Simulation summary

Calculations on O-for-N substitution near the SiO2/Si3N4 interface (0.5 Å deep in the a-Si3N4 layer measured from interface 2, bonded to 3 Si) with HSE06 hybrid DFT (remark: one site in one model; this method missed its lab check) yield a +1/0 trap level above the valence band edge of amorphous Si3N4 of 2.19 eV, a depth of the (+1/0) defect level below the conduction band edge of amorphous Si3N4 of 2.26 eV, a +1/0 trap level above the valence band edge of amorphous SiO2 of 4.52 eV, a depth of the (+1/0) defect level below the conduction band edge of amorphous SiO2 of 2.96 eV, a 0/-1 trap level above the valence band edge of amorphous Si3N4 of 2.65 eV and a depth of the (0/-1) defect level below the conduction band edge of amorphous Si3N4 of 1.79 eV.